Computed values

| compound | space group | case | functional | remark | result |
|---|---|---|---|---|---|
| tetragonal Ru₂PtNiAl₄(110) surface | No. 123 | t_film = 8.5 Å | HSE12 | - | calculated band gap Eg 0.0 eV |
| triclinic NbMoS₃Se | No. 1 | point defect Cl_{Se}, 1-in-6 replacement | rev-vdW-DF2 | doubtful: it includes the strain energy of another functional's geometry | energy of substitution -1.2 eV |